Simulation summary

ωB97M-V/SMD//B3LYP-D4 gives the first intermediate in the aqueous cleavage of the Si-O bond of Si(OSiH3)2F-OSiH3 (a cluster model of SiO2) by water (3 further explicit waters, in pure water, associative path; at this point: adduct) a Si–O(leaving group) Wiberg bond index of 0.70, a partial charge on the central Si from IAO population analysis of 1.91 e and an IAO charge on the leaving O of -1.02 e. transition-state theory on HSE06-D3(BJ)//r²SCAN+rVV10 predicts that bis(dimethylamino)dimethylsilane adsorbed on a-Ta2O5 with an OH site density of 4.7 sites/nm² (1.27 nm² cell) (remark: not checked against measurements; one patch of a glass that a learned potential made; the slab has a lower form) has a kB T² d ln k_des/dT for molecular desorption at 250 °C of 1.42 eV, a 150 °C rate constant for desorption as the intact molecule, as log10(k/s⁻¹) of 3.4, a 250 °C rate constant for desorption as the intact molecule, as log10(k/s⁻¹) of 6.6, a 350 °C rate constant for desorption as the intact molecule, as log10(k/s⁻¹) of 8.8 and a 450 °C rate constant for desorption as the intact molecule, as log10(k/s⁻¹) of 10.4. r2SCAN predicts that O-substituted N site in an a-HfO2 stack with TiN(111) electrodes on both sides and 5.2 more O per square nanometre (3.6 Å inside the electrode from interface 1, at a site bonded to 6 Ti, 8.6×10¹³ per cm²) (remark: one site in one model; the oxide holds a little charge at the Fermi level; only its sign was checked against measurements) has a shift in electron barrier height (positive if the EWF increases) of -0.01 eV. PBEsol + a Boltzmann size-effect model gives B20 PtAl (P213) (averaged over orientations, single crystal with fully diffuse surfaces) (remark: not checked against measurements; its bulk resistivity comes from a calculation that missed its lab check; leaves out conduction by topological surface states) a thin-film resistivity at 295 K and 5 nm thickness of 58.4 micro-ohm cm, a thin-film resistivity at 295 K and 10 nm thickness of 42.1 micro-ohm cm, a thin-film resistivity at 295 K and 20 nm thickness of 33.0 micro-ohm cm and a thin-film resistivity at 295 K and 50 nm thickness of 27.2 micro-ohm cm.